PBEsol (partly with r²SCAN force constants) + T-matrix and Boltzmann transport gives B on Zn's site in wurtzite ZnO (space group P63mc) (charge +1, no free-carrier scattering, 1e20 defects/cm³, averaged over directions) (remark: the same calculation in r2SCAN missed its lab check on dopants that give free carriers; the defect's scattering is probably a little low) a lattice thermal conductivity at 300 K (free paths limited by boundaries to 20 nm) of 8.62 W/(m K), a lattice thermal conductivity at 300 K (free paths limited by boundaries to 100 nm) of 15.8 W/(m K) and a lattice thermal conductivity at 300 K (free paths limited by boundaries to 1000 nm) of 25.4 W/(m K).

r²SCAN-D4//ωB97X-D3(BJ) predicts that the gas-phase ion-pair formation e⁻ + BMe(OEt) → BMe⁺ + OEt⁻ + e⁻ (remark: not checked against measurements) has a thermochemical threshold energy at 0 K of 11.71 eV.

ωB97X-D3(BJ) gives gaseous TaF5(py)⁺ (doublet, cation of: pentafluoro(pyridine)tantalum) a Hirshfeld spin population on the pyridine ligand of 1.

r2SCAN meta-GGA gives an isolated [100] wire in vacuum, 0.82 nm in diameter, of rhodium aluminide (space group Pm-3m) (wire stoichiometry Al6Rh6, 12 atoms in the 1D unit cell) (remark: not checked against measurements) an excess energy over the bulk crystal (0 K) of 0.953 eV/atom and an excess energy per nominal surface area (0 K) of 2.38 J/m².

PBEsol ΔSCF on r²SCAN+rVV10 geometries gives a C atom (bonded to O and W; C-O 1.15 Å, C-W 2.01 Å; one of 2 alike) of intact adsorbed W(CO)6 on clean C54-TiSi2(001) (0.64 nm⁻² coverage) (remark: its lab check passed, but had no case like this; the thin slab distorts; the surface is metastable, as it has a lower form; at best metastable, as a reacted form is lower) a core-level C 1s binding energy (from the Fermi level, calibrated to one measured line) of 285.92 eV.

r²SCAN ΔSCF on r²SCAN+rVV10 geometries predicts that a surface Ir atom (bonded to 9 Ir, and to Ga of the adsorbate; 1.2 Å below the adsorbate-free surface's top heavy atom; one of 2 alike) beside reacted GaEt3 (split into C2H5Ga (on Ir and O), C2H5 (on O) and C2H5 (on Ir)) on (2×2)-O_fcc/Ir(111) at θ_O = 0.25 (0.98 nm⁻² coverage) (remark: its lab check passed, but had no case like this; other products may be lower) has a core-level Ir 4f7/2 binding energy (from the Fermi level, calibrated to one measured line) of 60.44 eV, a core-level Ir 4f7/2 binding-energy shift (relative to the substrate's own line) of -0.37 eV, an initial-state part of the Ir 4f7/2 shift (relative to the substrate's own line) of -0.46 eV and a final-state (screening) part of the Ir 4f7/2 shift (relative to the substrate's own line) of 0.09 eV.

r²SCAN+rVV10//rev-vdW-DF2 predicts that CHCH2OH adsorbed on the Co (0001) facet (remark: the same calculation in rev-vdW-DF2 missed its lab check) has a formation energy (against CH4(g), H2O(g) and H2(g)) of 2.29 eV.

LC-ωPBE-D3(BJ)/SMD//B3LYP-D4 predicts that Al–N bond cleavage in Al(OH)2(H2O)-NHAl(OH)2(H2O) (a cluster model of AlN) by OH⁻ in aqueous solution (1 M etchant, +3 explicit H2O, hydrolytic cleavage) (remark: this method missed its lab check; the metal has fewer neighbors than in many solids, so may react far more easily than its film; the metal may hold too few waters; ωB97M-V's barriers on metals are below measured ones; forms with a further bridge, which can be much lower, were left out) has a Gibbs energy barrier at 25 °C (largest rise from the reactants or any minimum reached first) of 54.8 kJ/mol and a log10 of the Eyring rate per bond in s⁻¹ (25 °C, 1 mol/L of etchant) of 3.2.